Computed values

SrZn2O3 (Cmc21, #36) by DFT (PBEsol) → calculated minimum direct energy gap 1.63 eV, calculated band gap in the presence of spin-orbit coupling 1.63 eV
Sr5Al6O14 (Cmc21, #36) by DFT (r2SCAN) → magnetic moment per atom 0.00 μB per atom